{"formula": "Sc4CNO2", "sg": "I4/mmm, No. 139", "case": "(100) surface, 11.2 Å thin film", "xc": "vdW-DF-C09", "density of states within about 0.2 eV of the Fermi energy [states/eV per atom]": 0.163}
{"formula": "SnMnTl2Cl6", "sg": "R-3, No. 148", "case": "(11-20) surface, 11.1 Å thin film", "xc": "DFT-LDA", "remark": "not the ground state", "highest spin moment of any atom [μ_B]": 4.676}
{"formula": "Hf2N", "sg": "P-3m1, No. 164", "case": "(10-10) surface, 11.1 Å thin film", "xc": "SevenNet-0 (machine-learned potential)", "surface energy per unit area [J/m²]": 2.0}
{"formula": "Al5FeMn4", "sg": "P4/mmm, No. 123", "case": "(110) surface, 7.9 Å thin film", "xc": "HSE06 hybrid DFT", "remark": "doubtful", "work function [eV]": 4.6}